Simulation summary

tetragonal silicon disulfide [I-42d, tetragonal], zinc-on-silicon substitution (ZnSi), 1/8 substitution by DFT (LDA) => substitution energy 2.81 eV
Ca3Mg2Cu2As4 [P-3m1], Bi substituting for Ca (9-fold site), 1 in 9 by DFT-r2SCAN => substitution energy 4.21 eV